When PdAuSn8 [C222] is calculated with r2SCAN meta-GGA, the volume is 25 Å³ per atom.
We ran PET-MAD-S 1.6+D3(BJ) (machine-learned potential) on monoclinic AlNbAs₂Br₂ [Pm] and found that its volume is 25 Å³ per atom.
We ran PET-OMAD-S (machine-learned potential) on monoclinic ordered AlAs₀.₅P₀.₂₅Sb₀.₂₅ [Pm] and found that its volume is 24 Å³ per atom.
When orthorhombic YVSi₂ [Pmc2₁] is calculated with DFT (PBE), the volume is 17 Å³ per atom.
We ran DFT (PBE) on tetragonal Zn₈La₄C₄As₃P [I4mm] and found that its volume is 19 Å³ per atom.
We ran MACE-MPA-0 (machine-learned potential) on orthorhombic W₂TeMoO₁₂ [Pmmm] and found that its volume is 14 Å³ per atom.
We ran PBE+D3(BJ) on trigonal ordered In₀.₅Ga₀.₅S₀.₅Se₀.₅ [P3m1] and found that its volume is 25 Å³ per atom.
When CuAu-I-type GaSb₀.₅As₀.₅ is calculated with MACE-MPA-0 (machine-learned potential), the volume is 27 Å³ per atom.
We ran DFT (PBEsol) on orthorhombic W₂MoSi₆ [C222] and found that its volume is 13 Å³ per atom.
We ran PET-OMat-S (machine-learned potential) on L11 NiCu [R-3m] and found that its volume is 11 Å³ per atom.
When monoclinic Ta₂TiC₃ [C2/m] is calculated with DFT (PBEsol), the volume is 11 Å³ per atom.
We ran r2SCAN meta-GGA on NaSn3 [Pm-3m] and found that its volume is 26 Å³ per atom.
When InAlPAs [R3m] is calculated with SevenNet-l3i5 (machine-learned potential), the volume is 25 Å³ per atom.
We ran DFT (PBEsol) on Pb3S2Se [Immm] and found that its volume is 27 Å³ per atom.
When orthorhombic ordered YTa₀.₅Nb₀.₅O₄ [Immm] is calculated with DFT (PBE), the volume is 13 Å³ per atom.
When trigonal PtSTe [P3̄m1] is calculated with r2SCAN+D3(BJ), the volume is 21 Å³ per atom.